Computed values

According to r2SCAN+D3(BJ), C$_{10}$H$_{8}$Br$_{2}$Fe (P2$_{1}$, no. 4) has a calculated smallest direct gap of 3.151 eV.
According to r2SCAN meta-GGA, ordered Si$_{0.5}$Ge$_{0.375}$Sn$_{0.125}$ (Pmm2, no. 25) ((010)-plane biaxial strain: +4.5%) has an energy relative to the unstrained cell of 47.43 meV/atom and a mean in-plane stress, positive in tension of 7.032 GPa.
According to r2SCAN+D3(BJ), VPtSSe3 (P3m1) has a density of states within about 0.2 eV of the Fermi level of 0.452 states/eV per atom, a spin polarisation near the Fermi level of 73.98 % and a largest spin moment on one atom of 1.524 μB.
At the N12-SX level, CaZrO3 (P4/mbm) shows an onset of strong absorption (10 per μm) of 6.012 eV, a reflectance at 589 nm of 10.92 %, a refractive index at 589 nm of 1.987, an extinction coefficient at 589 nm of 0.000, a refractive index at 193 nm of 2.700 and an extinction coefficient at 193 nm of 0.410. As measured, CaZrO3 (orthorhombic perovskite, Pnma) has a refractive index of 2.06 (at 589 nm, greatest principal value).
At the GGA-PBEsol level, CrNi$_{6}$Sn (P4/mmm, no. 123) (+1% strain applied along the [001] axis) shows a net moment of 0.2 μB/atom.
According to revTPSS, Zr$_{2}$FeSi$_{3}$ (P6$_{3}$/mmc, no. 194) has a density of states within about 0.4 eV of the Fermi level of 0.669 states/eV per atom.
At the MACE-MPA-0 (machine-learned potential) level, LuIn$_{2}$ (P6/mmm, no. 191) shows a bulk modulus of 53 GPa.
At the HSE06 hybrid DFT level, Hf$_{4}$C$_{3}$N (Cmmm, no. 65) shows a calculated band gap of 0.0 eV.
At the HSE06 hybrid DFT level, Fe$_{2}$Rh$_{8}$Zn$_{2}$SnPb$_{3}$ (I4/mmm, no. 139) (+1.6% strain applied along the [001] axis) shows a calculated band gap of 0.0 eV.
According to r2SCAN-L, LaCu2Ga2 (P4/nmm) has a density of states within about 0.2 eV of the Fermi level of 0.613 states/eV per atom.
At the DFT-LDA level, PtCo2PdNi4 (Pmmm) shows a net moment of 0.8 μB/atom.
At the OFR2 level, HfZr$_{2}$In (P4/mmm, no. 123) shows a volume of 21 Å³/atom.
According to r2SCAN meta-GGA, Zn$_{2}$Hg$_{2}$Se$_{3}$S (Pm, no. 6) has an onset of strong absorption (10 per μm) of 2.075 eV, a reflectance at 589 nm of 27.10 %, a refractive index at 589 nm of 3.084, an extinction coefficient at 589 nm of 0.494, a refractive index at 193 nm of 1.944 and an extinction coefficient at 193 nm of 1.732.
At the HSE06+BSE level, NaLaZr$_{2}$O$_{6}$ (R3, no. 146) (remark: doubtful) shows a binding energy of the lowest direct exciton of 0.662 eV, an energy of the lowest bright exciton of 4.985 eV and a refractive index at 589 nm with excitons of 2.177.
At the LDA (VWN) level, Na$_{2}$LiFeH$_{6}$ (Fm-3m, no. 225) (remark: doubtful: the run may have ended in a false, metastable or unconverged electronic or spin state) shows a net moment of 0.0 μB/atom.
At the DFT-LDA level, CoPd$_{3}$ (R-3m, no. 166) shows a net moment of 0.7 μB/atom. As measured, CoPd3 (phase not stated) has a saturation moment per atom of 0.84 μB.
According to DFT-LDA, MnCoZrSi$_{2}$ (I-4m2, no. 119) (remark: doubtful) has a bulk modulus of 203 GPa.
At the GGA-PBEsol level, MgB$_{2}$GeO$_{6}$ (R-3, no. 148) shows an onset of strong absorption (10 per μm) of 5.587 eV, a reflectance at 589 nm of 9.424 %, a refractive index at 589 nm of 1.886, an extinction coefficient at 589 nm of 0.000, a refractive index at 193 nm of 2.245 and an extinction coefficient at 193 nm of 0.418.
According to r2SCAN+D3(BJ), Ru$_{2}$CuAl$_{6}$ (C2/c, no. 15) (uniaxial strain ∥ [010]: -1.5%, transverse dimensions constant) has a density of states within about 0.4 eV of the Fermi level of 0.436 states/eV per atom, an energy relative to the unstrained cell of 1.789 meV/atom and a uniaxial stress, positive in tension of -2.183 GPa.
According to r2SCAN meta-GGA, MgZrPd$_{2}$ (P4/mmm, no. 123) has a density of states within about 0.4 eV of the Fermi level of 0.701 states/eV per atom.
At the r2SCAN meta-GGA level, AlB$_{2}$NSb$_{2}$ (P3m1, no. 156) shows an energy of formation of 0.0 eV/atom.
At the MACE-MPA-0 (machine-learned potential) level, CsMoBr6 (R-3m) shows an energy of formation of -1.0 eV/atom.
At the r2SCAN meta-GGA level, LaCuAg3Si2 (Amm2) (+1.5% biaxial strain in the (001) plane) shows a longest distance from Ag to its first shell of neighbours of 3.056 Å and a strain normal to the (001) plane of -1.791 %.
According to r2SCAN meta-GGA, Ba$_{2}$WO$_{5}$ (Pnma, no. 62) has a hole mass (harmonic mean over directions) of 5.383 m_e.